Relaxed structures from a DFT study of AlH3(N(CH3)3) adsorbed on Al/Ir-terminated IrAl(110) precovered with 6.8 Cl per nm²

They can include metastable forms and reference structures, such as a clean host or a free molecule. Learned potentials proposed many of the starting structures, and made any amorphous part.

A slab (Al33C3Cl7H12Ir32N), relaxed in rev-vdW-DF2 with the first 32 atoms held:
88
Lattice="10.4141 0 0 -3.4714 9.8185 0 0 0 25" pbc="T T F"
Ir 0.868 1.227 6
Al 3.471 1.227 6
Ir 6.075 1.227 6
Al 8.678 1.227 6
Al 0 3.682 6
Ir 2.603 3.682 6
Al 5.207 3.682 6
Ir 7.81 3.682 6
Ir -0.868 6.136 6
Al 1.736 6.136 6
Ir 4.339 6.136 6
Al 6.943 6.136 6
Al -1.736 8.591 6
Ir 0.868 8.591 6
Al 3.471 8.591 6
Ir 6.075 8.591 6
Al 0 0 8.126
Ir 2.603 0 8.126
Al 5.207 0 8.126
Ir 7.81 0 8.126
Ir -0.868 2.455 8.126
Al 1.736 2.455 8.126
Ir 4.339 2.455 8.126
Al 6.943 2.455 8.126
Al -1.736 4.909 8.126
Ir 0.868 4.909 8.126
Al 3.471 4.909 8.126
Ir 6.075 4.909 8.126
Ir -2.603 7.364 8.126
Al 0 7.364 8.126
Ir 2.603 7.364 8.126
Al 5.207 7.364 8.126
Ir 0.874 1.222 10.221
Al 3.484 1.229 10.217
Ir 6.08 1.216 10.227
Al -0.018 3.679 10.232
Ir 2.587 3.695 10.227
Al 5.229 3.69 10.232
Ir 7.818 3.672 10.198
Ir -0.849 6.133 10.212
Al 1.738 6.133 10.246
Ir 4.332 6.147 10.243
Al -1.741 8.599 10.249
Ir 0.915 8.57 10.246
Ir 6.068 8.591 10.221
Al 8.681 1.221 10.258
Al 6.963 6.125 10.253
Al 3.491 8.606 10.267
Ir 2.571 0.102 12.215
Ir 4.473 2.396 12.189
Ir 9.476 2.529 12.241
Ir -2.543 7.319 12.249
Ir 6.237 4.825 12.252
Ir 0.852 4.875 12.327
Ir 4.493 9.755 12.292
Al 3.53 4.865 12.413
Ir 2.651 7.336 12.379
Al -0.073 7.404 12.401
Al 1.738 2.459 12.537
Al 5.239 7.324 12.541
Al 6.974 2.408 12.637
Al 1.772 9.779 12.566
Al -3.408 9.815 12.792
Al -1.691 4.928 13.024
H 0.978 4.537 13.95
H 2.816 7.555 14.01
H -0.076 7.298 14.216
Cl 3.463 3.216 14.338
Al 1.296 6.386 14.275
Cl 5.407 5.794 14.395
Cl 3.78 0.008 14.457
Cl 7.2 0.888 14.519
Cl 0.091 1.864 14.452
Cl 7.42 8.295 14.544
Cl -1.713 4.881 15.255
H 3.718 6.484 16.173
N 1.591 6.36 16.262
H 2.876 8.063 16.257
H 2.45 4.415 16.373
H 0.66 4.463 16.512
C 2.879 7.027 16.623
H 0.473 8.151 16.552
H -0.483 6.643 16.664
C 1.597 4.961 16.792
C 0.473 7.117 16.916
H 2.984 7.028 17.72
H 1.687 4.998 17.89
H 0.634 7.099 18.006

A slab (Al33C3Cl7H12Ir32N), relaxed in rev-vdW-DF2 with the first 32 atoms held:
88
Lattice="10.4141 0 0 -3.4714 9.8185 0 0 0 25" pbc="T T F"
Ir 0.868 1.227 6
Al 3.471 1.227 6
Ir 6.075 1.227 6
Al 8.678 1.227 6
Al 0 3.682 6
Ir 2.603 3.682 6
Al 5.207 3.682 6
Ir 7.81 3.682 6
Ir -0.868 6.136 6
Al 1.736 6.136 6
Ir 4.339 6.136 6
Al 6.943 6.136 6
Al -1.736 8.591 6
Ir 0.868 8.591 6
Al 3.471 8.591 6
Ir 6.075 8.591 6
Al 0 0 8.126
Ir 2.603 0 8.126
Al 5.207 0 8.126
Ir 7.81 0 8.126
Ir -0.868 2.455 8.126
Al 1.736 2.455 8.126
Ir 4.339 2.455 8.126
Al 6.943 2.455 8.126
Al -1.736 4.909 8.126
Ir 0.868 4.909 8.126
Al 3.471 4.909 8.126
Ir 6.075 4.909 8.126
Ir -2.603 7.364 8.126
Al 0 7.364 8.126
Ir 2.603 7.364 8.126
Al 5.207 7.364 8.126
Ir 0.857 1.23 10.232
Al 3.471 1.227 10.232
Ir 6.068 1.221 10.2
Al -0.029 3.66 10.236
Ir 2.575 3.69 10.23
Al 5.217 3.677 10.222
Ir 7.808 3.694 10.196
Ir -0.85 6.129 10.234
Al 1.737 6.137 10.238
Al 6.942 6.143 10.243
Ir 4.321 6.157 10.228
Ir 0.887 8.576 10.24
Ir 6.068 8.599 10.233
Al 8.65 1.242 10.27
Al -1.749 8.599 10.261
Al 3.484 8.613 10.251
Ir 4.446 2.415 12.201
Ir 6.155 4.826 12.207
Ir 2.529 0.13 12.251
Ir 7.684 0.092 12.285
Ir 9.393 2.545 12.27
Ir 0.824 4.881 12.311
Ir 2.639 7.371 12.334
Ir 7.656 7.411 12.27
Al 3.497 4.898 12.401
Al -0.136 7.457 12.352
Al 10.379 0.04 12.508
Al 1.689 2.486 12.638
Al -1.752 4.957 12.62
Al 1.7 9.815 12.601
Al 5.167 7.41 12.754
Al 6.914 2.471 13.107
H 0.858 4.551 13.929
H 2.76 7.548 13.997
H -0.003 7.4 14.112
Al 1.292 6.4 14.192
Cl 0.072 1.849 14.434
Cl 3.308 3.127 14.363
Cl 5.19 5.637 14.372
Cl 3.723 0.01 14.489
Cl -2.195 6.34 14.525
Cl 5.044 9.074 14.517
Cl 6.888 2.509 15.296
H 1.094 4.032 16.138
H -0.415 4.997 16.191
H 3.251 5.12 16.236
N 1.386 6.144 16.178
H 3.365 6.901 16.384
H -0.273 7.446 16.485
C 0.615 4.921 16.565
H 1.328 8.238 16.565
C 2.788 6.012 16.672
C 0.762 7.337 16.831
H 0.603 4.841 17.664
H 2.773 5.921 17.77
H 0.785 7.193 17.923

A slab (Al33C3Cl7H12Ir32N), relaxed in rev-vdW-DF2 with the first 32 atoms held:
88
Lattice="10.4141 0 0 -3.4714 9.8185 0 0 0 25" pbc="T T F"
Ir 0.868 1.227 6
Al 3.471 1.227 6
Ir 6.075 1.227 6
Al 8.678 1.227 6
Al 0 3.682 6
Ir 2.603 3.682 6
Al 5.207 3.682 6
Ir 7.81 3.682 6
Ir -0.868 6.136 6
Al 1.736 6.136 6
Ir 4.339 6.136 6
Al 6.943 6.136 6
Al -1.736 8.591 6
Ir 0.868 8.591 6
Al 3.471 8.591 6
Ir 6.075 8.591 6
Al 0 0 8.126
Ir 2.603 0 8.126
Al 5.207 0 8.126
Ir 7.81 0 8.126
Ir -0.868 2.455 8.126
Al 1.736 2.455 8.126
Ir 4.339 2.455 8.126
Al 6.943 2.455 8.126
Al -1.736 4.909 8.126
Ir 0.868 4.909 8.126
Al 3.471 4.909 8.126
Ir 6.075 4.909 8.126
Ir -2.603 7.364 8.126
Al 0 7.364 8.126
Ir 2.603 7.364 8.126
Al 5.207 7.364 8.126
Ir 0.875 1.226 10.195
Al -0.002 3.664 10.248
Ir 2.621 3.673 10.211
Al 5.227 3.693 10.224
Ir 7.816 3.675 10.232
Ir -0.865 6.14 10.231
Al 1.715 6.116 10.217
Ir 4.304 6.163 10.23
Al 6.953 6.165 10.229
Ir 0.868 8.595 10.241
Ir 6.04 8.6 10.214
Al 3.46 1.24 10.267
Ir 6.1 1.212 10.26
Al 8.701 1.22 10.26
Al -1.756 8.62 10.259
Al 3.464 8.598 10.26
Ir 4.306 2.585 12.241
Ir 0.761 4.946 12.226
Ir 6.208 4.907 12.193
Ir 7.723 7.498 12.243
Ir 2.491 0.091 12.327
Ir -0.74 2.338 12.266
Ir 2.527 7.317 12.342
Al 5.047 0.06 12.418
Al 3.462 4.934 12.411
Ir 4.398 9.782 12.381
Al -0.052 7.391 12.493
Al 5.219 7.357 12.482
Al 1.767 2.525 12.624
Al 6.975 2.472 12.585
Al -1.732 4.896 12.691
Al 6.868 9.772 13.199
H 7.622 0.54 13.914
H 2.658 6.876 13.928
Al 3.06 8.792 14.236
H 1.722 9.774 14.181
Cl 5.416 5.864 14.39
Cl -1.551 6.775 14.397
Cl 5.454 2.508 14.452
Cl 8.796 3.222 14.457
Cl 1.677 4.106 14.47
Cl 2.729 0.239 14.716
Cl 6.539 9.682 15.397
H 1.524 6.947 16.037
H 0.831 8.605 16.058
N 2.964 8.511 16.206
H 3.842 6.587 16.387
H 5.778 0.703 16.451
C 1.602 7.948 16.484
H 7.549 0.452 16.638
H 4.989 7.957 16.557
C 3.982 7.594 16.796
C 6.554 0.038 16.851
H 1.467 7.873 17.574
H 3.839 7.568 17.888
H 2.952 9.742 17.939

A slab (Al33C3Cl7H12Ir32N), relaxed in rev-vdW-DF2 with the first 32 atoms held:
88
Lattice="10.4141 0 0 -3.4714 9.8185 0 0 0 25" pbc="T T F"
Ir 0.868 1.227 6
Al 3.471 1.227 6
Ir 6.075 1.227 6
Al 8.678 1.227 6
Al 0 3.682 6
Ir 2.603 3.682 6
Al 5.207 3.682 6
Ir 7.81 3.682 6
Ir -0.868 6.136 6
Al 1.736 6.136 6
Ir 4.339 6.136 6
Al 6.943 6.136 6
Al -1.736 8.591 6
Ir 0.868 8.591 6
Al 3.471 8.591 6
Ir 6.075 8.591 6
Al 0 0 8.126
Ir 2.603 0 8.126
Al 5.207 0 8.126
Ir 7.81 0 8.126
Ir -0.868 2.455 8.126
Al 1.736 2.455 8.126
Ir 4.339 2.455 8.126
Al 6.943 2.455 8.126
Al -1.736 4.909 8.126
Ir 0.868 4.909 8.126
Al 3.471 4.909 8.126
Ir 6.075 4.909 8.126
Ir -2.603 7.364 8.126
Al 0 7.364 8.126
Ir 2.603 7.364 8.126
Al 5.207 7.364 8.126
Ir 0.857 1.231 10.23
Al 3.493 1.226 10.235
Ir 6.071 1.234 10.2
Ir 2.575 3.697 10.242
Al 5.21 3.687 10.231
Ir 7.821 3.681 10.239
Ir -0.847 6.119 10.234
Al 6.952 6.146 10.239
Ir 4.32 6.157 10.207
Ir 0.884 8.566 10.216
Ir 6.08 8.591 10.24
Al 8.665 1.221 10.262
Al -0.017 3.664 10.251
Al 1.734 6.138 10.26
Al -1.728 8.597 10.255
Al 3.456 8.61 10.254
Ir 4.432 2.421 12.232
Ir 5.963 5.018 12.212
Ir -0.721 9.798 12.226
Ir 7.652 0.068 12.263
Ir 9.523 2.435 12.297
Ir 7.787 7.386 12.286
Ir 0.836 4.883 12.381
Ir 2.592 7.374 12.379
Al 0.002 0.011 12.532
Al 1.711 2.432 12.474
Al 3.472 4.895 12.473
Al 8.661 4.915 12.486
Al -0.077 7.43 12.49
Al 5.181 7.399 12.539
Al 6.938 2.483 12.564
Al 5.195 0.008 13.084
H 0.902 4.505 13.99
H 2.994 7.328 13.995
Cl 1.733 0.79 14.31
Cl 6.967 4.186 14.307
Al 1.331 6.383 14.316
H 0.016 7.374 14.336
Cl 5.242 9.037 14.349
Cl 3.726 3.481 14.43
Cl 9.493 2.421 14.72
Cl -2.513 7.262 14.7
Cl 5.249 0.119 15.294
H 3.698 5.756 16.129
H 1.955 3.99 16.172
N 1.595 6.095 16.27
H 0.24 4.449 16.358
H 3.218 7.466 16.41
C 1.267 4.689 16.663
C 3.003 6.419 16.662
H -0.376 6.769 16.719
H 0.872 8.05 16.73
C 0.657 7.009 17.002
H 3.116 6.269 17.747
H 1.361 4.598 17.756
H 0.799 6.858 18.084

A slab (Al32Cl7Ir32), relaxed in rev-vdW-DF2 with the first 32 atoms held:
71
Lattice="10.4141 0 0 -3.4714 9.8185 0 0 0 25" pbc="T T F"
Ir 0.868 1.227 6
Al 3.471 1.227 6
Ir 6.075 1.227 6
Al 8.678 1.227 6
Al 0 3.682 6
Ir 2.603 3.682 6
Al 5.207 3.682 6
Ir 7.81 3.682 6
Ir -0.868 6.136 6
Al 1.736 6.136 6
Ir 4.339 6.136 6
Al 6.943 6.136 6
Al -1.736 8.591 6
Ir 0.868 8.591 6
Al 3.471 8.591 6
Ir 6.075 8.591 6
Al 0 0 8.126
Ir 2.603 0 8.126
Al 5.207 0 8.126
Ir 7.81 0 8.126
Ir -0.868 2.455 8.126
Al 1.736 2.455 8.126
Ir 4.339 2.455 8.126
Al 6.943 2.455 8.126
Al -1.736 4.909 8.126
Ir 0.868 4.909 8.126
Al 3.471 4.909 8.126
Ir 6.075 4.909 8.126
Ir -2.603 7.364 8.126
Al 0 7.364 8.126
Ir 2.603 7.364 8.126
Al 5.207 7.364 8.126
Ir 0.868 1.226 10.219
Al 3.468 1.241 10.235
Ir 6.071 1.226 10.226
Ir 2.608 3.688 10.211
Ir 7.829 3.668 10.211
Ir -0.868 6.14 10.227
Al 1.739 6.13 10.226
Ir 4.389 6.101 10.249
Al -1.75 8.59 10.235
Ir 0.862 8.594 10.231
Al 3.478 8.589 10.226
Ir 6.07 8.584 10.213
Al 8.683 1.213 10.251
Al 0.015 3.681 10.251
Al 5.226 3.666 10.258
Al 6.964 6.124 10.258
Ir 2.498 0.076 12.197
Ir 4.431 2.364 12.247
Ir 9.493 2.493 12.246
Ir -2.488 7.309 12.246
Ir 2.608 7.359 12.184
Ir 1.008 4.813 12.256
Ir 6.23 4.799 12.279
Ir 4.473 9.721 12.257
Al 3.515 4.869 12.457
Al 5.257 7.338 12.459
Al 0.051 7.35 12.537
Al 1.765 9.774 12.526
Al 6.964 2.376 12.608
Al -1.653 4.916 12.598
Al 1.767 2.435 12.804
Al -3.444 9.797 12.785
Cl 4.971 5.694 14.291
Cl 0.204 9.065 14.334
Cl 7.022 0.76 14.443
Cl -0.099 5.423 14.437
Cl -0.017 1.868 14.499
Cl 3.399 2.719 14.508
Cl 7.242 8.176 14.502
